Computed values

Calculations on In substituting for P near the interface between Al2O3 and In-terminated InP(001) (7.8 Å into the InP from interface 2, the lower cation-terminated (001) face of InP against Al2O3, at a site bonded to 4 In, Fermi level at the VBM of InP, against tetragonal In and black P) with HISS (remark: one site in one model; includes a wider rearrangement of the stack; a hybrid's energy for a metal is a doubtful reference; not checked against measurements) yield a ΔHf (q = +3) of 1.78 eV.

With RPBE//r²SCAN+rVV10, we obtain for the reaction N2H4(g) + Cl* → N2H3* + HCl(g) (exchange with a surface group; the molecule's H atom bonds to the surface group's Cl atom, and the rest of the molecule stays on the surface) at a surface Ga atom on otherwise H-covered GaN(0001) (H on three top atoms in four, a neighbouring Ga bears H, 1.05 nm² cell) (remark: not checked against measurements) a precursor-state adsorption energy before reaction (negative = bound) of -1.34 eV and an E(separated products) − E(separated reactants) of 0.26 eV.

With HSE06, we obtain for a germanium vacancy (V_Ge) in the vicinity of the Ge(001)-SiO2 interface (7.7 Å deep on the Ge side of interface 1, 4 Ge bonds at the site) (remark: one site in one model) a total spin magnetic moment (q = -1) of 1 μ_B, a closest Ge–Ge distance across the vacancy at charge -1 of 3.22 Å and a Hirshfeld spin population of the most spin-polarized atom, Ge, charge state -1 of 0.26 μ_B.

Calculations on the reaction CH3CH(CH3)OH* → CH3CH(CH3)O* + H* on Rh(111) precovered with 1.3 hfac per nm² (1.57 nm² cell, hfac: hexafluoroacetylacetonate) with rev-vdW-DF2 (remark: this method missed its lab check on clean surfaces' barriers; the barrier may be too high, as the path starts above the reactants' lowest state) yield an Ea from the adsorbed reactant of 1.15 eV.

Calculations on the recoil ejection of O from the surface of Si0.5Ge0.5(100)-(2×1), with one H on each dimer atom, then modified (added O: 3.3 per nm²) (kick along the outward normal to the O atom, which has 2 O-Si bonds to the surface and lies 1.36 Å below the highest atom, 1.22 nm² cell at 0 K) with r²SCAN molecular dynamics (remark: not checked against measurements) yield an estimated outward translational energy of the desorbed O atom after a recoil of 12.35 eV of 0.28 eV.

With rev-vdW-DF2, we obtain for the decomposition of chemisorbed or physisorbed CH2CHNCCH2 to surface-bound CH2CNCCH2 and H on Co/Si-terminated CoSi2(110) (remark: this method missed its lab check; the surface itself rearranges) an Ea from the adsorbed reactant of 0.81 eV.

Calculations on the Fe_i defect in germanium (at the measured lattice, charge +1, spin 3/2, about C3v symmetry, nucleus: Ge with 4 Ge at 2.44 to 2.45 Å, 4.73 Å from the atom with the most spin, mean of 3 alike) with r²SCAN on HSE06 geometries (remark: the isotropic part lacks core polarization) yield an isotropic ⁷³Ge hyperfine constant of -1.25 MHz and a ⁷³Ge axial hyperfine parameter b (defined by A∥ = a + 2b) of -0.12 MHz.

Calculations on the transition state of the gas-phase protolysis RhCp(CO)2 + CH3C(O)OH → Rh(CH3C(O)O)(CO)2 + CpH (on the singlet potential energy surface) with ωB97X-D3(BJ) yield a magnitude of the imaginary wavenumber of 1508 cm^-1 and a net charge of the first reactant fragment from Hirshfeld population analysis of 0.09 e.

Calculations on Zr on Si's site next to interstitial H in alpha-quartz SiO2 (space group P3221) (net spin 0 μB at charge +1 and 1 μB at charge 0) with DD-r²SCAN (remark: one charge is never the lowest (negative U)) yield an offset ΔQ of the potential energy curve minima for charge states +1 and 0 of 4.19 amu^½ Å and a largest shift in atomic position between the relaxed +1 and 0 charge states of 0.43 Å.

Calculations on the reaction in which HO2⁻ in water oxidizes the silicon–silicon bond of the Si model cluster SiF3-SiH2F (1 M etchant, +3 explicit H2O, multi-step oxidation) with PBE0-D3(BJ)/SMD//B3LYP-D4 (remark: this method missed its lab check) yield a relative free energy of the product complex (PC) at 25 °C, with the sum of the isolated reactants set to zero of -624.8 kJ/mol.

Calculations on an O atom (neighbours Ga at 1.80 Å (which has 4 O), Zn at 1.88 Å (4 O), Zn at 2.03 Å (5 O); 2.35 Å from the defect) at interstitial H (charge -1; as H on metal; nearest metals Ga at 1.6 Å, Zn at 1.7 Å, Zn at 2.8 Å, Ga at 3.1 Å and Zn at 3.4 Å) in amorphous Ga-Zn oxide (Ga:Zn = 1:2) with LAK on r²SCAN geometries (remark: such values missed their lab check; a learned potential made the glass; usually not the lowest form at this charge; includes a lasting rearrangement of the glass) yield a ¹⁷O quadrupolar coupling constant C_Q of 4.78 MHz and an EFG tensor asymmetry of 0.62.

Calculations on a single Fe adatom on monolayer MoSe2 with transition-state theory on HSE06//r²SCAN+rVV10 with r²SCAN+rVV10's prefactor (remark: the same calculation in r2SCAN+rVV10 missed its lab check on barriers; assumes that the spin changes freely along the path; only a scale, as the barrier is under 3 kT) yield an adatom hop rate per path along the easy diffusion direction at 250 °C of 1.9e+12 s⁻¹ and an adatom hop rate per path along the easy diffusion direction at 400 °C of 3.2e+12 s⁻¹.